V_O + 2 H near the a-HfO2/a-In3GaZn2O8 interface, depth in a-HfO2 = 0.1 Å, relative to interface 1
functional: HISS
remark: one site in one model; shallow levels aren't counted; the passivant doesn't stay bonded at the defect; a nearby site is lower; a lower state of another sort isn't counted
equilibrium trap charge state with EF at Ev of a-In3GaZn2O8: 4 e
q at EF = E_CBM of amorphous In3GaZn2O8: 2 e

V_O with added N near the a-Al2O3/a-In3GaZn2O8 interface, depth in a-Al2O3 = 0.4 Å, relative to interface 1
functional: TASK
remark: one site in one model; shallow levels aren't counted
equilibrium trap charge state with EF at Ev of a-In3GaZn2O8: 2 e
q at EF = E_CBM of amorphous In3GaZn2O8: -1 e